At the DSH level, Cl$_3$Na [R$\bar{3}$m, #166] shows a theoretical energy gap of 5.4 eV.
At the r2SCAN0 level, BaCa$_5$O$_8$Zr [Immm, #71] (at the lattice parameters of BaSr$_5$ZrO$_8$) shows a theoretical energy gap of 5.7 eV.
According to r2SCAN, HfS$_6$TaZr [Cm, #8] has a theoretical energy gap of 0.0 eV.
At the HSE06 level, Cu$_2$SSiTe$_3$Zn [Pc, #7] (at the lattice parameters of Cu$_2$CdSiTe$_3$S) shows a theoretical energy gap of 1.1 eV.
According to LDA, SrAl2ZrO6 [R32] (on the lattice of BaAl2ZrO6) has a theoretical energy gap of 3.4 eV.
At the HSE06 level, O$_6$ScY$_3$ [R$\bar{3}$, #148] (pressure: 16 GPa) shows a theoretical energy gap of 6.7 eV.
According to WC, AgBr$_6$MnSnTl [R3, #146] has a theoretical energy gap of 1.6 eV.
At the PBEsol level, Sb$_4$Te$_3$ [R$\bar{3}$m, #166] (under uniaxial strain of -4.5% in the [11$\bar{2}$0] direction) (remark: doubtful: it relaxed to a cell whose proportions differ from the given one's by over 8%) shows a theoretical energy gap of 0.0 eV.
At the HSE06+D3 level, C4H9PO4Se [Pc] shows a theoretical energy gap of 5.0 eV.
According to PBEsol, MnN$_3$Sr$_3$ [P6$_3$/m, #176] (without spin polarization) has a theoretical energy gap of 0.0 eV.
According to PBEsol0, LiN$_2$Nb [R$\bar{3}$m, #166] has a theoretical energy gap of 2.6 eV.
According to HSE06, AgBi$_4$Pd$_3$Sr$_2$ [P$\bar{4}$m2, #115] has a theoretical energy gap of 0.0 eV.
According to PBEsol, Ag3In2Sn2 [I4mm] (+1% biaxial strain in the (001) plane) has a theoretical energy gap of 0.0 eV.
At the LAK level, AsLi$_3$O$_4$ [P$\bar{4}$3n, #218] shows a theoretical energy gap of 5.1 eV.
According to r2SCAN-L, BiLiO$_3$ [R3c, #161] has a theoretical energy gap of 0.9 eV. When BiLiO3 (Pccn) is measured, the optical gap is 1.8 eV (diffuse reflectance).
At the rVV10 level, CClN [I4mm, #107] (pressure: 3 GPa) shows a theoretical energy gap of 4.3 eV.